Simulation summary

Crystal, Symmetry, Functional, Result
N3O6Rh, "R3, rhombohedral", HSE06, computed E_gap 3.80 eV
MnNi6Be3Si2, P4/mmm, r²SCAN, net magnetization 0.00 μB per atom